First-principles data

compound & space group & system & functional & remark & result \\
\hline
tetragonal FePt2 & I4_1/amd, No. 141 & - & r2SCAN & - & mean density of states in a window of roughly ±0.4 eV centred on EF 0.642 states/eV per atom; spin polarization near the Fermi level -37.47 %; maximum spin magnetic moment on a single atom 3.416 μB \\
orthorhombic ZrTiPt2Si2 & Pmc2_1, No. 26 & - & r2SCAN & doubtful: the average over energy may be far from the value at the Fermi level itself, and can even change the other way & mean density of states in a window of roughly ±0.4 eV centred on EF 0.323 states/eV per atom \\
Heusler HfCo2Ga & - & neutral Hf-on-Ga antisite defect, calculated in a cell of 32 atoms & PBEsol & - & mean density of states in a window of roughly ±0.4 eV centred on EF 0.580 states/eV per atom; spin polarization near the Fermi level 22.80 %; net spin magnetic moment per cell 8.348 μB; maximum spin magnetic moment on a single atom 0.597 μB \\
Ca5As3 & P63/mcm & Sr substituting for Ca (14-fold site), 1 in 20 & r2SCAN & - & mean density of states in a window of roughly ±0.4 eV centred on EF 0.231 states/eV per atom \\
orthorhombic Sr2IrPt3Ge4 & C222, No. 21 & - & rMS-RPBEl & - & mean density of states in a window of roughly ±0.4 eV centred on EF 0.449 states/eV per atom \\
orthorhombic RuCo2Pt2Al5 & Amm2, No. 38 & - & r2SCAN & - & mean density of states in a window of roughly ±0.4 eV centred on EF 0.339 states/eV per atom \\
trigonal Hf5S2Se6Te2 & P3m1, No. 156 & neutral vacancy on the Se sublattice (site 1 of 6), calculated in a cell of 45 atoms & r2SCAN+D3(BJ)-ATM & - & mean density of states in a window of roughly ±0.4 eV centred on EF 0.283 states/eV per atom \\
Nb13Au3 & Pmmm & neutral Au vacancy (site 1 of 2), 32-atom cell & PBEsol & - & mean density of states in a window of roughly ±0.4 eV centred on EF 1.112 states/eV per atom \\
tetragonal Ti2Pt9Ge & P4/mmm, No. 123 & neutral vacancy on the Pt sublattice (site 3 of 4), calculated in a cell of 24 atoms & r2SCAN & doubtful: the average over energy may be far from the value at the Fermi level itself, and can even change the other way & mean density of states in a window of roughly ±0.4 eV centred on EF 0.427 states/eV per atom \\
A15 niobium-three-tin & - & - & WC & - & mean density of states in a window of roughly ±0.4 eV centred on EF 1.184 states/eV per atom \\
beta-Ti3Au & - & Zr substituting for Au, 12.5% Zr-doped & PBEsol & - & mean density of states in a window of roughly ±0.4 eV centred on EF 1.199 states/eV per atom \\
monoclinic Ba2In2Bi2P & C2/m, No. 12 & Sn substituting for Bi, 1-in-8 replacement & BEEF-vdW & - & mean density of states in a window of roughly ±0.4 eV centred on EF 0.311 states/eV per atom \\
Al & I4/mmm & Ir substituting for Al, 3.12% Ir & vdW-DF-cx & - & mean density of states in a window of roughly ±0.4 eV centred on EF 0.394 states/eV per atom \\
rhombohedral Cr2HfZrN4 & R3m, No. 160 & C substituting for N (site 4 of 8), 12.5% C-doped & PBEsol & - & mean density of states in a window of roughly ±0.4 eV centred on EF 0.403 states/eV per atom; spin polarization near the Fermi level 10.23 %; net spin magnetic moment per cell 7.828 μB; maximum spin magnetic moment on a single atom 1.973 μB \\
rhombohedral FeCo2 & R3m, No. 160 & Al substituting for Co (16-fold site), 1-in-16 replacement & HSE06 & - & mean density of states in a window of roughly ±0.4 eV centred on EF 0.329 states/eV per atom; spin polarization near the Fermi level -32.98 %; net spin magnetic moment per cell 51.83 μB; maximum spin magnetic moment on a single atom 3.266 μB \\
orthorhombic Ni2MoGe3 & Pmc2_1, No. 26 & - & PBEsol & - & mean density of states in a window of roughly ±0.4 eV centred on EF 0.314 states/eV per atom; VRH shear modulus G 92.06 GPa; E_VRH 234.6 GPa; ν_VRH 0.274; polycrystalline P-wave velocity 5.853 km s⁻¹; polycrystalline transverse sound velocity 3.265 km s⁻¹ \\